- Hg3S2Te (space group No. 156), neutral S on the Te site, 24-atom cell: DFT-r2SCAN computed energy gap between occupied and unoccupied states 0.000 eV
- magnesium zinc oxide (Mg4ZnO5) (space group No. 12), (100) face, 8.6 Å film: SCAN ionization potential (IP) 4.47 eV